Calculated properties

Calculations on CH3 on Ir(211) with 1.6 preadsorbed MeCp ligands per nm² (lateral cell area: 1.82 nm²) with r2SCAN+rVV10//rev-vdW-DF2 (remark: the same calculation in rev-vdW-DF2 missed its lab check on clean surfaces) yield an adsorption energy (negative if bound) of -2.62 eV. Calculations on AlH2(dmap) adsorbed on Al/Cu-terminated η2-CuAl(001) (axes b < c < a) (dmap: 1-dimethylamino-2-propoxide) with RPBE//rev-vdW-DF2 (remark: the same calculation in rev-vdW-DF2 missed its lab check) yield an adsorption energy (negative if bound) of -1.43 eV and a formation energy (against Al(s), CH4(g), H2O(g), NH3(g) and H2(g)) of 3.66 eV. Calculations on Al(CH3)3 on Al/Rh-terminated RhAl(110) with 3.0 preadsorbed PF3 per nm² (lateral cell area: 1.01 nm²) with r2SCAN+rVV10//rev-vdW-DF2 (remark: the same calculation in rev-vdW-DF2 missed its lab check on clean surfaces; a bond is so stretched that an adsorbate may be little more than its pieces; an adsorbed state may be short-lived) yield an adsorption energy (negative if bound) of -1.56 eV and a change in adsorption energy from the clean surface (positive if weaker) of 0.11 eV. With rev-vdW-DF2//r2SCAN+rVV10, we obtain for ZnEt2 adsorbed on GaN(0001), with three F for every four top Ga atoms (coverage 0.95 per nm², intact) (remark: not checked against measurements; the slab has an unscreened polarization field; at best metastable, as a reacted form is lower in r2SCAN+rVV10; a bond of the surface opens) an adsorption energy (negative if bound) of -1.74 eV. Calculations on SiH4 adsorbed on Co/Si-terminated CoSi(100) precovered with 4.3 PF3 per nm² (1.17 nm² cell) with r2SCAN+rVV10//rev-vdW-DF2 (remark: the same calculation in rev-vdW-DF2 missed its lab check on clean surfaces; the slab's lower magnetic state isn't used) yield an adsorption energy (negative if bound) of -1.21 eV. With vdW-DF2, we obtain for RuCpEt(CO)2 adsorbed on bare Cu(111) (molecular adsorption, coverage 1.14 nm⁻²) (remark: the same calculation in r2SCAN+rVV10 missed its lab check) an adsorption energy (negative if bound) of -0.51 eV. With optB88-vdW//rev-vdW-DF2, we obtain for Al(CH3)2Cl on Al/Ni-terminated NiAl(110) with 7.5 preadsorbed Cl atoms/nm² (lateral cell area: 0.94 nm²) (remark: the same calculation in rev-vdW-DF2 missed its lab check on clean surfaces; the layer rearranges into a higher form than its reference, and a lower one may exist; an adsorbed state may be short-lived) an adsorption energy (negative if bound) of -0.32 eV and a change in adsorption energy from the clean surface (positive if weaker) of 0.89 eV. Calculations on W(NtBu)2(NMe2)2 adsorbed on bare AlN(10-10) (molecular adsorption, coverage 0.59 nm⁻²) with RPBE-D3//r2SCAN+rVV10 (remark: not checked against measurements; at best metastable, as a reacted form is lower in r2SCAN+rVV10) yield an adsorption energy (negative if bound) of -4.40 eV. Calculations on NO on C6H6-precovered Mo(110) (1.7 C6H6/nm²) (lateral cell area: 1.75 nm²) with RPBE//rev-vdW-DF2 (remark: the same calculation in rev-vdW-DF2 missed its lab check on clean surfaces) yield an adsorption energy (negative if bound) of -3.03 eV. With ωB97M-V//r2SCAN+rVV10, we obtain for HNMe2 adsorbed on fluorinated bixbyite Y2O3(111), with 9.3 F per nm² (coverage 0.52 per nm², intact) (remark: not checked against measurements; one of several forms of this termination) an adsorption energy (negative if bound) of -1.16 eV. With rev-vdW-DF2, we obtain for HCN on Si-terminated tetragonal WSi2(112) with 14.5 preadsorbed Si atoms/nm² (lateral cell area: 1.24 nm²) (remark: this method missed its lab check on clean surfaces; an adsorbed state may be short-lived; the search may have missed a lower arrangement of the layer) an adsorption energy (negative if bound) of -1.68 eV. With RPBE//rev-vdW-DF2, we obtain for the CO/Rh(100) adsorption system (remark: the same calculation in rev-vdW-DF2 missed its lab check) an adsorption energy (negative if bound) of -1.66 eV and a formation energy (against CH4(g), H2O(g) and H2(g)) of 1.06 eV.